the reaction (CH3)3CNH2* → CH3C(CH2)(CH3)NH2* + H* on Mo(110) precovered with 10.7 CO per nm², 1.12 nm² cell / harmonic transition-state theory on rev-vdW-DF2 (remark: this method missed its lab check on clean surfaces' barriers; any barrier to entering the layer is left out; may be too fast, as any rise to the separated fragments isn't counted) / log10 of the reactive sticking probability at 300 °C, assuming no blocking by the layer -8.2
the product complex of the gas-phase ligand exchange Cu(P(CH3)3)(acac) + AlCl3 → Cu(P(CH3)3)Cl + Al(acac)Cl2, singlet; acac: acetylacetonate / ωB97X-D3(BJ) / distance between the Al and O atoms that become bonded in the reaction 1.78 Å / MBO(Al–O) for the bond formed during the reaction 1.64
aqueous conversion of [Zr(C2O4)(OH)(H2O)4]⁺ (pentagonal bipyramidal, singlet, ligand bound by 2 carboxyl O) to [Zr(C2O4)(OH)(H2O)5]⁺ (dodecahedral, singlet, ligand bound by 2 carboxyl O), balanced by liquid water; ligand, in any protonation state: oxalate / ωB97M-V/SMD//B3LYP-D4 with no outer waters (remark: not checked against measurements) / ΔG° at 25 °C 14.4 kJ mol⁻¹
Si–Ge bond oxidation by aqueous H2O2/HF in the SiH3-GeH3 cluster model of SiGe, extra explicit H2O: 3, etchant: 1 M and preassociated, oxidation: multistep / r2SCAN-D4/SMD//B3LYP-D4 (remark: this method missed its lab check; ωB97M-V's barriers for Ge and SiGe are far above those from measured etch rates) / Gibbs energy of activation at 25 °C taken as the largest increase from the reactants or any preceding minimum 90.7 kJ mol⁻¹ / log10 of the Eyring rate constant per bond (s⁻¹) at 25 °C and 1 M preassociated etchant -3.1
fluorinated monoclinic HfO2(-111), with 18.3 F per nm², surface Hf atom (bonded to 3 O and 4 F, and to F of the adsorbate; 2.1 Å below the adsorbate-free surface's top heavy atom) beside intact adsorbed ClF3, coverage 0.76 per nm² / PBEsol ΔSCF on r2SCAN+rVV10 geometries (remark: its lab check passed, but had no case like this; the surface is metastable, as it has a lower form; partly dissociated, with a bond stretched by over 18%; a bond of the surface opens; less sure for a transition metal in a compound) / Hf 4f7/2 relative binding energy (substrate line set to zero) 0.96 eV
CF3CO adsorbed on Rh(100) / rev-vdW-DF2 / minimum adsorbate–surface O–Rh distance 2.12 Å / minimum adsorbate–surface C–Rh distance 2.05 Å / O–C bond length in the adsorbate 1.36 Å / length of the C–C bond in the adsorbed state 1.53 Å / C–F bond length in the adsorbate 1.35 Å
Si dangling bond (backed by two C and one N) with added SH near the interface of nitrided SiO2 on 4H-SiC(11-20), depth 0.7 Å in 4H-SiC, interface 2 / HSE06 hybrid DFT (remark: one site in one model) / net spin magnetic moment in charge state +1 1 μB / highest Hirshfeld atomic spin density, on S, q = +1 0.27 μB
baddeleyite (ZrO2), C substitutional on O neighboring a C substitutional on O (C_{O}–C_{O}), q = +1, 3-coordinate O site, point group C1 / PBEsol at r2SCAN's lattice / C–C bond length at the defect 1.301 Å
c-BN, C substitutional on B neighboring a Si substitutional on B (C_{B}–Si_{B}), charge +1, spin 1/2, about Cs symmetry, nucleus: B with 4 N at 1.55 to 1.61 Å, 2.58 Å from the atom with the most spin, mean of 2 alike / HSE06 hybrid DFT (remark: this charge is never the stable one; in a test radical the isotropic part was over 25% off the all-electron value) / principal ¹¹B hyperfine coupling constant of smallest magnitude 2.72 MHz / middle ¹¹B hyperfine tensor eigenvalue (ordered by magnitude) 3.38 MHz / ¹¹B principal hyperfine component Azz (largest in magnitude) 6.72 MHz / core-polarization contribution to the ¹¹B isotropic hyperfine coupling constant -0.84 MHz
Al2O3/Al0.25Ga0.75N(0001) stack, N atom (bonded to 2 Al at 1.93 to 2.10 Å and 2 Ga at 1.93 to 1.96 Å; 3.2 Å from the defect's centre; 0.8 Å into the Al0.25Ga0.75N from the interface at the N face (000-1) of Al0.25Ga0.75N) at an N dangling bond (backed by three Al) (charge -1; 1.3 Å into the Al0.25Ga0.75N from the interface at the N face (000-1) of Al0.25Ga0.75N) in a stack / PBEsol ΔSCF on HSE06 geometries (remark: atoms' shifts narrowly missed their lab check; one small model of the interface; the glass has partly ordered) / N 1s BE shift vs. the same atom without the defect -0.30 eV / initial-state N 1s binding energy shift relative to the same atom in the defect-free structure -0.30 eV / ΔEB^final(N 1s), screening term only, vs. the same atom without the defect 0.00 eV
gas-phase ligand exchange NbH3Cp2 + AlH3 → NbH4Cp + AlH2Cp / PBE0-D3(BJ)//ωB97X-D3(BJ) (remark: not checked against measurements) / relative enthalpy ΔH of the singlet TS in step 1 of 2 at 298 K (separated reactants as zero) 59.7 kJ mol⁻¹
amorphous Ga-Zn oxide (Ga:Zn = 2:1), Ga atom (bonded to 4 O at 1.81 to 1.87 Å) (the 3rd highest in coupling of 3 such), defect-free, quenched sample 3 / HSE06 on r2SCAN geometries (remark: such values missed their lab check; a learned potential made the glass) / ⁷¹Ga quadrupole coupling constant (C_Q) -15.2 MHz